r2SCAN run on LaInGaSn (space group Pmmm) finished: reflectivity for light of wavelength 450 nm = 65 %, reflectivity for light of wavelength 550 nm = 72 %, reflectivity for light of wavelength 633 nm = 74 %, reflectivity for light of wavelength 650 nm = 73 %
r2SCAN+rVV10 run on trigonal KInCl3 (space group P-3, trigonal) finished: potassium 3p occupation number per atom = 6.0, K 3p-band center vs. VBM (occupied states) = -11.90 eV, indium 5s occupation number per atom = 1.0, In 5s-band center vs. VBM (occupied states) = -4.54 eV, indium 5p occupation number per atom = 1.4, chlorine 3p occupation number per atom = 5.5